Calculated properties

| formula | space group | system | method | density of states within about 0.2 eV of the Fermi level [states/eV per atom] | energy relative to the unstrained cell [meV/atom] | mean in-plane stress, positive in tension [GPa] |
|---|---|---|---|---|---|---|
| Ni3Ag3Sn2 | Pm | +3.6% biaxial strain in the (001) plane | r²SCAN | 0.408 | 15.52 | 4.179 |